Calculated properties

formula, symmetry, theory, result
Rb2AuCuTe2, C2/m, B3LYP, calculated lowest direct band-gap energy E_dir 2.874 eV
Au4In3Sb, Cmmm, r2SCAN meta-GGA, V/N 22.9 A^3/atom